Computed values

Task: estimate the r2SCAN molecular dynamics result for the recoil ejection of AlF2 from the surface of rearranged form of amorphous Al2O3 with F, then modified (O replaced by 2 F: 0.9 per nm²) (kick along the outward normal to the group AlF2 as a whole, which has 2 Al-O bonds to the surface and whose Al lies 1.32 Å below the highest atom, 1.11 nm² cell at 0 K, one trajectory after a recoil of 15.64 eV) (remark: a learned potential made the glass).
Answer: AlF2 height at 7.93 fs relative to its initial position 0.53 Å, AlF2 height at 16 fs relative to its initial position 1.05 Å, AlF2 height at 24.36 fs relative to its initial position 1.54 Å, AlF2 height at 33.17 fs relative to its initial position 2.03 Å, AlF2 height at 42.67 fs relative to its initial position 2.50 Å and AlF2 height at 55.31 fs relative to its initial position 3.06 Å